First-principles data

MgCdS2 (space group P3m1) by PBE => computed width of the largest electronic gap close to E_F 1.920 eV, computed energy of the lowest unoccupied state relative to the highest occupied state 1.920 eV
monoclinic ordered Sn2.5Ge0.5N4 (space group Pm, #6) by PET-OMAD-S (machine-learned potential) => largest normal-mode wavenumber at the simulation cell's Brillouin-zone center 802.5 cm-1
tetragonal Y2PCl3 (space group P4/mmm, #123) by PBE (remark: doubtful: it includes the strain energy of another functional's geometry) => E_form -1.78 eV atom⁻¹
δ-MoN (space group P63mc, #186), neutral V(N) (site 2 of 2), 32 atoms per supercell by PBEsol => DOS within ~0.4 eV of E_F 0.439 states/eV per atom
tetragonal ZnP2 (space group P41212, #92), (001) surface, 13.8 Å thick layer by HSE06@PBE => ionization potential 5.50 eV
B2 IrAl (space group Pm-3m, #221), neutral Al(Ir), in the aluminum-rich limit, using a cell of 32 atoms by LAK (remark: doubtful: it includes the strain energy of another functional's geometry) => E_f 0.01 eV
MgZn5O6 (space group C2) by PBEsol => lowest zone-center optical phonon frequency (negative if imaginary) 112.5 cm-1
monoclinic ordered Hf0.5Ti0.5N (space group C2/m, #12), (010) surface, 4.6 Å thick layer by PBE => DOS within ~0.2 eV of E_F 0.640 states/eV per atom
HfSnO4 (space group Cmmm), (100) surface, 6.7 Å film by rSCAN (remark: doubtful: it includes the strain energy of another functional's geometry) => surface energy σ 1.07 J/m2
orthorhombic B3P2N (space group Cmcm, #63), 2D slab, 2-layer stack by rev-vdW-DF2 => energy of cleavage 0.40 J/m2
Ni2Zn3Si (space group Fd-3m), neutral N interstitial, 24-atom cell by PBE => DOS within ~0.4 eV of E_F 0.356 states/eV per atom
rhombohedral BiSbSe3 (space group R3m, #160) by PBE+D3(BJ) => atomic volume 27.1 Å³/atom
orthorhombic BaZrTe6 (space group Amm2, #38) by PBE+D3(BJ) => atomic volume 30.3 Å³/atom
hexagonal ordered InGa0.5Al0.5O3 (space group P-6m2, #187), Sn(Al), sublattice concentration 1/4 by PBE => a-axis lattice constant 3.368 angstrom, lattice parameter c 12.24 angstrom, average distance from the dopant site to its 5 nearest neighbors 2.065 angstrom, lattice volume change on a per-atom basis 3.380 %
delafossite CuInO2, (10-10) surface, 3.9 Å thick layer by PBE => work function 5.57 eV
rhombohedral ordered Sn0.8Ge0.2Se0.2Te0.8 (space group R3m, #160), (11-20) surface, 8.7 Å thick layer by HSE06 => computed band gap E_g 1.06 eV
hexagonal K3Sb, (0001) surface, 5.3 Å thick layer by HSE06@PBE => EA 1.66 eV [measured: K3Sb (hexagonal, P63/mmc): electron affinity 1.6 eV (n-type)]
orthorhombic ordered Hf0.5Ti0.5Si2 (space group F222, #22), Mg(Ti), sublattice concentration 1/6 by PBE => a-axis lattice constant 4.944 angstrom, b-axis lattice constant 8.488 angstrom, lattice parameter c 8.825 angstrom, average distance from the dopant site to its 10 nearest neighbors 2.859 angstrom, lattice volume change on a per-atom basis 1.149 %
strontianite (SrCO3) (space group Pnma, #62), (010) surface, 10.3 Å thick layer by PBE => computed lowest direct band-gap energy E_dir 3.657 eV
monoclinic SnC3O8 (space group C2, #5), Al(C) (site 2 of 2), sublattice concentration 1/6 by PBE0 => computed width of the largest electronic gap close to E_F 3.559 eV, computed energy of the lowest unoccupied state relative to the highest occupied state 1.363 eV, total magnetization of the cell 1 μB, maximum local spin moment 0.307 μB
rhombohedral FePd (space group R-3m, #166) by MEAM (force field) (remark: without LO-TO splitting) => highest-frequency Γ mode without LO–TO splitting 172 cm-1
orthorhombic ordered Mg0.5Zn0.5F2 (space group Cmmm, #65), In(Zn), sublattice concentration 1/4 by LDA => computed width of the largest electronic gap close to E_F 3.656 eV, computed energy of the lowest unoccupied state relative to the highest occupied state 0.000 eV
CdP2 (space group Pna21), neutral Li interstitial, 24-atom cell, P-rich by PET-OMat-S (machine-learned potential) => E_f -0.26 eV
monoclinic ordered Ba0.5Sr0.5Rh2Ge2 (space group C2/m, #12), (010) surface, 6.3 Å thick layer by PBEsol (remark: doubtful) => DOS within ~0.2 eV of E_F 0.525 states/eV per atom
hexagonal WC, neutral V(C), 36 atoms per supercell by SCAN (remark: doubtful) => DOS within ~0.4 eV of E_F 0.183 states/eV per atom
SnPbGe2 (space group R3m), (11-20) surface, 6.7 Å film by LDA => DOS within ~0.2 eV of E_F 0.387 states/eV per atom
InAlN2 (space group R3m), O substituting for N (next to 1 Al and 3 In), 1 in 14 by LDA (remark: doubtful: it includes the strain energy of another functional's geometry) => substitution energy -2.11 eV
monoclinic ordered GeS0.5Se0.5 (space group P21/m, #11) by PET-OMat-S (machine-learned potential) (remark: doubtful: it includes the strain energy of another functional's geometry) => E_form -0.23 eV atom⁻¹
GeS2 (space group P42/nmc), sheet, 4 layers by PBE+D3(BJ) => energy of cleavage 0.33 J/m2
FeCoNi2 (space group P4mm), (110) surface, 6.9 Å film by LDA (remark: doubtful: it includes the strain energy of another functional's geometry) => surface energy σ 3.33 J/m2
ZnSiCS, (11-20)-cut slab, slab thickness of about 8 Å, surface indexed in the ordered cell by vdW-DF => ionization potential 4.49 eV
tetragonal ordered Ba0.5Sr0.5Zr0.5Ti0.5O3 (space group P42/m, #84) by B3LYP => computed width of the largest electronic gap close to E_F 4.352 eV, computed energy of the lowest unoccupied state relative to the highest occupied state 4.352 eV